Calculated properties

formula; space group; functional; result
RuPrSi2; P2_1/m; DFT-r2SCAN; "average partial charge on praseodymium by Bader partitioning 1.50 e; average partial charge on ruthenium by Bader partitioning -1.22 e; average partial charge on silicon by Bader partitioning -0.14 e"
PdLi2H5; Cmcm; DFT-r2SCAN; "average partial charge on lithium by Bader partitioning 0.88 e; average partial charge on palladium by Bader partitioning 0.07 e; average partial charge on hydrogen by Bader partitioning -0.37 e"
GaNiSc; C2/m; DFT-r2SCAN; "average partial charge on scandium by Bader partitioning 1.56 e; average partial charge on nickel by Bader partitioning -1.06 e; average partial charge on gallium by Bader partitioning -0.51 e"
BiPd3; I4/mmm; DFT-r2SCAN; "average partial charge on palladium by Bader partitioning -0.21 e; average partial charge on bismuth by Bader partitioning 0.63 e"
NbAlBa4O8; Cmmm; DFT-r2SCAN; "average partial charge on barium by Bader partitioning 1.54 e; average partial charge on aluminum by Bader partitioning 2.58 e; average partial charge on niobium by Bader partitioning 2.79 e; average partial charge on oxygen by Bader partitioning -1.44 e"
Ga3CoSm8; P6_3mc; DFT-r2SCAN; "average partial charge on samarium by Bader partitioning 1.02 e; average partial charge on cobalt by Bader partitioning -2.21 e; average partial charge on gallium by Bader partitioning -1.98 e"
AgTlCsBr3; P2_1/m; r2SCAN+rVV10; "average partial charge on cesium by Bader partitioning 0.83 e; average partial charge on thallium by Bader partitioning 0.68 e; average partial charge on silver by Bader partitioning 0.44 e; average partial charge on bromine by Bader partitioning -0.65 e"
Ag8In4Ga; Pmm2; DFT-r2SCAN; "average partial charge on silver by Bader partitioning -0.19 e; average partial charge on indium by Bader partitioning 0.35 e; average partial charge on gallium by Bader partitioning 0.09 e"
MnMgF4; Cm; r2SCAN+U; "average partial charge on magnesium by Bader partitioning 1.80 e; average partial charge on manganese by Bader partitioning 1.66 e; average partial charge on fluorine by Bader partitioning -0.87 e"
antifluorite Ca2Ge; -; DFT-r2SCAN; "average partial charge on calcium by Bader partitioning 1.34 e; average partial charge on germanium by Bader partitioning -2.67 e"
In2ZnIr; P6_3/mmc; DFT-r2SCAN; "average partial charge on iridium by Bader partitioning -1.39 e; average partial charge on zinc by Bader partitioning 0.33 e; average partial charge on indium by Bader partitioning 0.53 e"
Rb2BrClF8; Immm; DFT-r2SCAN; "average partial charge on rubidium by Bader partitioning 0.94 e; average partial charge on bromine by Bader partitioning 1.52 e; average partial charge on chlorine by Bader partitioning 1.22 e; average partial charge on fluorine by Bader partitioning -0.58 e"
PbSCNCl; Pnma; DFT-r2SCAN; "average partial charge on lead by Bader partitioning 1.36 e; average partial charge on carbon by Bader partitioning 0.56 e; average partial charge on nitrogen by Bader partitioning -1.41 e; average partial charge on sulfur by Bader partitioning 0.16 e; average partial charge on chlorine by Bader partitioning -0.67 e"
ScTlK2Br6; R3; r2SCAN+rVV10; "average partial charge on potassium by Bader partitioning 0.86 e; average partial charge on thallium by Bader partitioning 0.69 e; average partial charge on scandium by Bader partitioning 1.93 e; average partial charge on bromine by Bader partitioning -0.73 e"
Rh2In2Sn; P4/mbm; DFT-r2SCAN; "average partial charge on rhodium by Bader partitioning -0.76 e; average partial charge on indium by Bader partitioning 0.55 e; average partial charge on tin by Bader partitioning 0.42 e"
Y4SnCBi; Cmcm; DFT-r2SCAN; "average partial charge on yttrium by Bader partitioning 1.61 e; average partial charge on tin by Bader partitioning -2.21 e; average partial charge on carbon by Bader partitioning -2.34 e; average partial charge on bismuth by Bader partitioning -1.91 e"